HSE predicts that the (100) surface of VPtGa (I4mm) (9.7 Å film) has a calculated band-gap energy of 0.0 eV.
GGA-PBEsol predicts that the MgScCu₂(110) surface (No. 225) (4.5 Å thick layer) has a calculated band-gap energy of 0.0 eV.
LDA predicts that the Ni₃Al₂(100) surface (No. 43) (6.3 Å thick layer) has a calculated band-gap energy of 0.0 eV.
GGA-PBEsol predicts that the SrCaSn(110) surface (No. 216) (8.2 Å thick layer) (remark: doubtful: the gap is so narrow that the bands may be crossed or inverted) has a calculated band-gap energy of 0.1 eV.